We ran r2SCAN+rVV10 on a surface Ir atom (bonded to 9 Ir, and to C of the adsorbate; 0.1 Å above the adsorbate-free surface's top heavy atom) beside the adsorbed product of the step OMe* → O* + CH3* (earlier: OMe is adsorbed alone) on clean Ir(111) (coverage 0.98 per nm²) (remark: the product may have lower forms) and found that its lower end of the Ir–Ir bond-length range is 2.69 Å, its longest Ir–Ir bond is 2.79 Å and its substrate–adsorbate bond distance d(Ir–C) is 2.11 Å.